| Crystal | Space group | Case | Method | Result |
|---|---|---|---|---|
| In2Te | Cmcm, #63 | (010) slab, 12.9 Å thick film | r²SCAN+SOC | density of states within about 0.2 eV of the Fermi energy 0.337 states/eV per atom |
| ordered Hf0.25Zr0.75Se2 | R-3m, #166 | - | PBE0-1/3 | calculated band-gap energy 2.07 eV |